Computed values

Formula & Space group & System & Theory & Theoretical band gap [eV] \\
\hline
NiAu2 & I4/mmm & - & r²SCAN+SOC & 0.0 \\
HfZrCo2Zn & #44 & +2.25% strain along [010], no Poisson relaxation & HSE06 & 0.0 \\